Simulation summary

Mg3ZnSeS2Te (Pmm2) / SevenNet-0 (machine-learned potential) / energy of mixing from Mg3ZnSe3Te and Mg3ZnS3Te in the Pmm2 structure 8.310 meV/atom